| formula | system | method | remark | result |
|---|---|---|---|---|
| P on Si's site with added H near the interface of SiO2 on Si(001) | 7.8 Å into the Si from interface 1 | r2SCAN meta-GGA | one site in one model; the passivant doesn't stay bonded at the defect; the same calculation in HSE06 missed its lab check | +2/0 CTL with respect to the VBM of Si 0.05 eV |
| near-interfacial V_Si center in a Si2N2O-on-Si(001) stack | Δz = 2.3 Å into Si from interface 1, site with coordination 4 (all Si) | HSE06 hybrid DFT | one site in one model; a nearby site is lower; a lower state of another sort isn't counted; includes a wider rearrangement of the stack; this method missed its lab check | +1/0 CTL with respect to the VBM of Si 0.64 eV; E_CBM(Si) − ε(+1/0) 0.49 eV; ε(+1/0) − E_VBM, a-Si2N2O 2.13 eV; E_C − E_t (+1/0, a-Si2N2O) 2.87 eV |
| V_O near the Si4O5N2/Si(001) interface | 4.8 Å from interface 2 in a-Si4O5N2, coordinated by 2 Si | r2SCAN meta-GGA | one site in one model; one charge is only metastable; the carrier is trapped on other atoms nearby; its rebonding leaves an atom further out short of a bond; not converged with the cell's size; the same calculation in HSE06 missed its lab check | +2/+1 CTL with respect to the VBM of Si -0.06 eV |
| an N vacancy with added H near the interface of Si3N4 on Si(001) | 0.3 Å into the amorphous Si3N4 from interface 1 | HSE06 hybrid DFT | one site in one model; the passivant doesn't stay bonded at the defect; the defect moves or rebonds away from this site; includes a wider rearrangement of the stack; its depth differs with its charge; this method missed its lab check | +2/0 CTL with respect to the VBM of Si 0.87 eV |
| a Si vacancy near the interface of ZrO2/SiO2 on Si(001) | 7.2 Å into the Si from interface 1, the upper (001) face of Si against SiO2, at a site bonded to 4 Si | TASK | one site in one model; a nearby site is lower; a lower state of another sort isn't counted; the defect moves or rebonds away from this site; the same calculation in HSE06 missed its lab check | 0/-1 CTL with respect to the VBM of Si 0.40 eV |